Computed values

## vacant O site near the boundary between non-crystalline Al2O3 and non-crystalline InGaZnO4, 1.4 Å into the amorphous Al2O3 from interface 2, total charge +2, reaction: H in the O vacancy + H on a nearby anion → the vacancy + H2
HSE results
remark: one path at one site in one model; the start differs between HSE06 and r2SCAN; the end differs between HSE06 and r2SCAN; not checked against measurements
reaction energy (final less initial state): 0.89 eV